PET-OMat-S (machine-learned potential) run on CuCo₇Ta₄ (space group C2/m) finished: formation energy = -0.2 eV per atom